CaPtSi [#62], crystal structure from r2SCAN, cell edges b, a, c in order of increasing length by LAK + Boltzmann transport with a constant relaxation time (remark: the same calculation in r2SCAN missed its lab check on Hall coefficients for a constant mean free path; a component's sign depends on the scattering that is assumed) => weak-field ordinary Hall coefficient at 295 K with the magnetic field along the a axis 3.64 ×10⁻¹⁰ m³/C, ordinary low-field Hall coefficient RH for B ∥ b at 295 K (negative for electrons) -2.10 ×10⁻¹⁰ m³/C, ordinary part of the weak-field Hall coefficient at 295 K for H//c (RH < 0 if electron-like) 1.23 ×10⁻¹⁰ m³/C, ordinary RH at 295 K (low-field limit, directional average, negative if electron-like) 0.923 ×10⁻¹⁰ m³/C